DFT results

At the HSE06 level, w-ZnO with 4.17% Si and 4.17% compensating vacancies on the cation sublattice (zero external stress, random alloy modelled by one Zn44Si2O48 SQS) (remark: not checked against measurements) shows an a-axis lattice parameter of 3.241 Å and a cell parameter c of 5.208 Å.

According to r2SCAN+rVV10, rock salt Al0.67Sc0.33N with Be on 4.17% of the cation sites and O on 4.17% of the anion sites (stress-free, one quasi-random Al30Sc16Be2N46O2 cell) (remark: not checked against measurements) has an a-axis lattice parameter of 4.212 Å.

At the GGA-PBEsol level, rutile TiO2 with 1 Ti replaced by Lu and 1 O by F in a supercell of 8 formula units (lowest-energy configuration found, zero stress, space group Imm2, ideal rutile axes a ≤ b) (remark: not checked against measurements) shows a cell length a of 4.646 Å, a cell length b of 4.646 Å, a unit-cell edge length c of 3.007 Å, a V/f.u. of 32.44 Å3 and a maximum lattice angle deviation from 90° of 1.9 °.

According to GGA-PBEsol, rutile TiO2 with 2 Al_Ti and 1 V_O per 8-f.u. cell (lowest-energy configuration found, (101) film strained 50% of the way to the MoO2 lattice, space group P1, ideal rutile axes) (remark: not checked against measurements) has a cell length a of 4.577 Å, a cell length b of 4.698 Å, a unit-cell edge length c of 2.927 Å, a V/f.u. of 31.44 Å3 and a maximum lattice angle deviation from 90° of 2.2 °.